Calculated properties

r²SCAN run on IrSiZr in P-62m finished: formation energy = -1.17 eV per atom